Calculated properties

ZrHf3C2 (R-3m, #166) was studied in OFR2, where its density of states N(E) averaged over approximately E_F ± 0.4 eV equals 0.549 states/eV per atom.
Within LDA, WNb2Si3C6 (P3m1, #156) (applied [11-20]–[0001] shear of +4.5%) is found to have a density of states N(E) averaged over approximately E_F ± 0.4 eV of 0.392 states/eV per atom.
Within vdW-DF2, Sn4Ni5Cu3Zr4 (P-43m, #215) (in the unit cell of Zr4Ni5Ag3Sn4) is found to have a density of states N(E) averaged over approximately E_F ± 0.4 eV of 0.455 states/eV per atom.
Within HSE06, β-tin Si is found to have a density of states N(E) averaged over approximately E_F ± 0.4 eV of 0.293 states/eV per atom and an energy relative to the P6/mmm phase of -26.22 meV per atom.
Ti10ON (P-1, #2) was studied in PBEsol, where its density of states N(E) averaged over approximately E_F ± 0.4 eV equals 0.876 states/eV per atom.
Within r2SCAN-L, Al5B2N5P2 (R3m, #160) is found to have a density of states N(E) averaged over approximately E_F ± 0.4 eV of 0.262 states/eV per atom.
Within r2SCAN+rVV10, PtSn2WTe8 (P3m1, #156) is found to have a density of states N(E) averaged over approximately E_F ± 0.4 eV of 0.565 states/eV per atom.
TiNb2Sr3O9 (P-3m1, #164) was studied in r²SCAN, where its density of states N(E) averaged over approximately E_F ± 0.4 eV equals 0.225 states/eV per atom, its G_VRH equals 100.8 GPa, its modulus of elasticity (Hill average) equals 256.3 GPa, its C11 equals 314.8 GPa, its C12 equals 114.5 GPa and its C13 equals 130.7 GPa.
PtLa4SeS2 (Imma, #74) (Imma ordered phase, 62% dissimilar pairs) was studied in HISS+SOC, where its density of states N(E) averaged over approximately E_F ± 0.4 eV equals 0.495 states/eV per atom.
MoTiW2Te8 (P3m1, #156) was studied in optB86b-vdW, where its density of states N(E) averaged over approximately E_F ± 0.4 eV equals 0.308 states/eV per atom.
Within HSE06, MnPdP (Pmmn) (spins up-up-down-down) is found to have a density of states N(E) averaged over approximately E_F ± 0.4 eV of 0.252 states/eV per atom and a maximum spin magnetic moment on a single atom of 2.977 μ_B.
Ni2Pt5Ge4 (P3m1, #156) was studied in PBEsol, where its density of states N(E) averaged over approximately E_F ± 0.4 eV equals 0.397 states/eV per atom.